First-principles data

| Formula | System | Method | Calculated electronic band gap [eV] |
|---|---|---|---|
| η-Hf3N2 | -2% uniaxial strain along [0001] | PBE | 0.00 |